DFT results

- hexagonal ScRuP (P-62m, #189), Va_Sc^{×}, Sc-rich: r2SCAN unrelaxed formation energy 3.79 eV, change of net moment 0.0 μB
- V3S4 (C2/m), neutral V vacancy, site 2a at 0 0 0, V-rich: r2SCAN unrelaxed formation energy 3.16 eV, change of net moment 2.8 μB
- Sc2Fe3Si5 (P4/mnc), neutral Fe vacancy, site 8h at 0.36 0.62 0, Fe-rich: r2SCAN unrelaxed formation energy 2.07 eV, change of net moment 0.6 μB
- orthorhombic Al2SiO4F2 (Pnma, #62), Va_O^{×}, site 4c at 0.03 0.25 0.3, O-rich: r2SCAN unrelaxed formation energy 7.20 eV, change of net moment 0.0 μB
- zinc-blende GaSb (F-43m), neutral Ga vacancy, Ga-rich: r2SCAN+rVV10 unrelaxed formation energy 2.67 eV
- D022 TaAl3 (I4/mmm), neutral Al vacancy, site 2b at 0 0 0.5, Al-rich: r2SCAN unrelaxed formation energy 2.23 eV, change of net moment 0.0 μB
- LiSr3IrO6 (C2/c), neutral O vacancy, site 8f at 0.13 0.41 0.91, O-rich: r2SCAN unrelaxed formation energy 4.51 eV, change of net moment 0.0 μB
- rhombohedral ZnAlPS (R3m, #160), Va_Zn^{×}, Zn-rich: r2SCAN unrelaxed formation energy 3.93 eV
- tetragonal SrAuSi3 (I4mm, #107), Va_Sr^{×}, Sr-rich: r2SCAN unrelaxed formation energy 3.35 eV
- HfGa2-type TiAl2, Va_Ti^{×}, Ti-rich: r2SCAN unrelaxed formation energy 2.39 eV, change of net moment 0.0 μB
- β-Li3PO4 (Pmn21, #31), Va_Li^{×}, site 2a at 0 0.16 0, Li-rich: r2SCAN unrelaxed formation energy 6.04 eV, change of net moment 1 μB
- rhombohedral LuHCl (R-3m, #166), Va_Cl^{×}, Cl-rich: r2SCAN+rVV10 unrelaxed formation energy 4.60 eV
- tetragonal Sc2Ti2GeSi (P4mm, #99), Va_Si^{×}, Si-rich: r2SCAN unrelaxed formation energy 3.56 eV, change of net moment 0.9 μB
- orthorhombic Y5Ge4 (Cmce, #64), Va_Y^{×}, site 4a at 0 0 0, Y-rich: r2SCAN unrelaxed formation energy 3.36 eV
- rhombohedral CaIrF6 (R-3, #148), Va_Ca^{×}, Ca-rich: r2SCAN unrelaxed formation energy 10.51 eV, change of net moment 2 μB
- tetragonal LaScGe (I4/mmm, #139), Va_Sc^{×}, Sc-rich: r2SCAN unrelaxed formation energy 2.20 eV, change of net moment -3.1 μB